Calculated properties

Formula  System  Theory  Remark  Result
neutral H atom interacting with a neutral Cl atom in vacuum  lowest electronic state found, the interaction energy over the bare nuclei's repulsion  scalar-relativistic r2SCAN  not checked against measurements  interatomic screening function at 0.25 Å separation 0.292; interatomic screening function at 0.3 Å separation 0.248; interatomic screening function at 0.35 Å separation 0.212; interatomic screening function at 0.4 Å separation 0.179; interatomic screening function at 0.45 Å separation 0.149; interatomic screening function at 0.5 Å separation 0.122
neutral F atom interacting with a neutral In atom in vacuum  lowest electronic state found, the interaction energy over the bare nuclei's repulsion  scalar-relativistic r2SCAN  not checked against measurements  interatomic screening function at 0.2 Å separation 0.258; interatomic screening function at 0.25 Å separation 0.199; interatomic screening function at 0.3 Å separation 0.156; interatomic screening function at 0.35 Å separation 0.126; interatomic screening function at 0.4 Å separation 0.104; interatomic screening function at 0.45 Å separation 0.0854
neutral Ar atom interacting with a neutral Mn atom in vacuum  lowest electronic state found, the interaction energy over the bare nuclei's repulsion  scalar-relativistic r2SCAN  not checked against measurements  interatomic screening function at 0.2 Å separation 0.266; interatomic screening function at 0.25 Å separation 0.209; interatomic screening function at 0.3 Å separation 0.164; interatomic screening function at 0.35 Å separation 0.130; interatomic screening function at 0.4 Å separation 0.103; interatomic screening function at 0.45 Å separation 0.0835
neutral He atom interacting with a neutral Mn atom in vacuum  lowest electronic state found, the interaction energy over the bare nuclei's repulsion  scalar-relativistic r2SCAN  not checked against measurements  interatomic screening function at 2 Å separation 0.00183; interatomic screening function at 2.2 Å separation 0.00140; interatomic screening function at 2.4 Å separation 0.00106; interatomic screening function at 2.6 Å separation 0.000783; interatomic screening function at 2.8 Å separation 0.000566; interatomic screening function at 3 Å separation 0.000398
neutral V atom interacting with a neutral Bi atom in vacuum  lowest electronic state found, the interaction energy over the bare nuclei's repulsion  scalar-relativistic r2SCAN  not checked against measurements  interatomic screening function at 0.3 Å separation 0.116; interatomic screening function at 0.35 Å separation 0.0900; interatomic screening function at 0.4 Å separation 0.0704; interatomic screening function at 0.45 Å separation 0.0561; interatomic screening function at 0.5 Å separation 0.0455; interatomic screening function at 0.6 Å separation 0.0302
neutral Co atom interacting with a neutral Kr atom in vacuum  lowest electronic state found, the interaction energy over the bare nuclei's repulsion  scalar-relativistic r2SCAN  not checked against measurements; r2SCAN's free Co atom has a configuration that isn't the lowest in CCSD(T)  interatomic screening function at 1.5 Å separation 0.00125; interatomic screening function at 1.6 Å separation 0.000855; interatomic screening function at 1.8 Å separation 0.000406; interatomic screening function at 2 Å separation 0.000192; interatomic screening function at 2.2 Å separation 7.76e-05; interatomic screening function at 2.4 Å separation 2.76e-05
neutral Cr atom interacting with a neutral Hg atom in vacuum  lowest electronic state found, the interaction energy over the bare nuclei's repulsion  scalar-relativistic r2SCAN  not checked against measurements  interatomic screening function at 1.3 Å separation 0.00239; interatomic screening function at 1.4 Å separation 0.00174; interatomic screening function at 1.5 Å separation 0.00127; interatomic screening function at 1.6 Å separation 0.000917; interatomic screening function at 1.8 Å separation 0.000449; interatomic screening function at 2 Å separation 0.000199
neutral Ni atom interacting with a neutral I atom in vacuum  lowest electronic state found, the interaction energy over the bare nuclei's repulsion  scalar-relativistic r2SCAN  not checked against measurements  interatomic screening function at 1.3 Å separation 0.00228; interatomic screening function at 1.4 Å separation 0.00150; interatomic screening function at 1.5 Å separation 0.000945; interatomic screening function at 1.6 Å separation 0.000547; interatomic screening function at 1.8 Å separation 5.86e-05; interatomic screening function at 2 Å separation -0.000185
neutral Kr atom interacting with a neutral Rb atom in vacuum  lowest electronic state found, the interaction energy over the bare nuclei's repulsion  scalar-relativistic r2SCAN  not checked against measurements  interatomic screening function at 3.5 Å separation 1.22e-05; interatomic screening function at 3.75 Å separation 6.94e-06
an isolated pair of neutral Cu and Sn atoms  lowest electronic state found, the interaction energy over the bare nuclei's repulsion  scalar-relativistic r2SCAN  not checked against measurements  interatomic screening function at 0.3 Å separation 0.129; interatomic screening function at 0.35 Å separation 0.101; interatomic screening function at 0.4 Å separation 0.0808; interatomic screening function at 0.45 Å separation 0.0653; interatomic screening function at 0.5 Å separation 0.0518; interatomic screening function at 0.6 Å separation 0.0331
neutral He atom interacting with a neutral Ga atom in vacuum  lowest electronic state found, the interaction energy over the bare nuclei's repulsion  scalar-relativistic r2SCAN  not checked against measurements  interatomic screening function at 0.07 Å separation 0.596; interatomic screening function at 0.1 Å separation 0.500; interatomic screening function at 0.125 Å separation 0.437; interatomic screening function at 0.15 Å separation 0.383; interatomic screening function at 0.2 Å separation 0.294; interatomic screening function at 0.25 Å separation 0.226
neutral Co atom interacting with a neutral Rh atom in vacuum  lowest electronic state found, the interaction energy over the bare nuclei's repulsion  scalar-relativistic r2SCAN  not checked against measurements; r2SCAN's free Co atom has a configuration that isn't the lowest in CCSD(T)  interatomic screening function at 0.9 Å separation 0.00938; interatomic screening function at 1 Å separation 0.00624; interatomic screening function at 1.1 Å separation 0.00412; interatomic screening function at 1.2 Å separation 0.00266; interatomic screening function at 1.3 Å separation 0.00167; interatomic screening function at 1.4 Å separation 0.000992
neutral Mg atom interacting with a neutral S atom in vacuum  lowest electronic state found, the interaction energy over the bare nuclei's repulsion  scalar-relativistic r2SCAN  not checked against measurements  interatomic screening function at 0.4 Å separation 0.135; interatomic screening function at 0.45 Å separation 0.117; interatomic screening function at 0.5 Å separation 0.0975; interatomic screening function at 0.6 Å separation 0.0656; interatomic screening function at 0.7 Å separation 0.0452; interatomic screening function at 0.8 Å separation 0.0322
neutral S atom interacting with a neutral Lu atom in vacuum  lowest electronic state found, the interaction energy over the bare nuclei's repulsion  scalar-relativistic r2SCAN  not checked against measurements  interatomic screening function at 2 Å separation -0.000572
neutral Ca atom interacting with a neutral Kr atom in vacuum  lowest electronic state found, the interaction energy over the bare nuclei's repulsion  scalar-relativistic r2SCAN  not checked against measurements  interatomic screening function at 0.6 Å separation 0.0433; interatomic screening function at 0.7 Å separation 0.0316; interatomic screening function at 0.8 Å separation 0.0238; interatomic screening function at 0.9 Å separation 0.0179; interatomic screening function at 1 Å separation 0.0134; interatomic screening function at 1.1 Å separation 0.0101
neutral Sn atom interacting with a neutral Ta atom in vacuum  lowest electronic state found, the interaction energy over the bare nuclei's repulsion  scalar-relativistic r2SCAN  not checked against measurements  interatomic screening function at 0.4 Å separation 0.0615; interatomic screening function at 0.45 Å separation 0.0476; interatomic screening function at 0.5 Å separation 0.0375; interatomic screening function at 0.6 Å separation 0.0244; interatomic screening function at 0.7 Å separation 0.0163; interatomic screening function at 0.8 Å separation 0.0109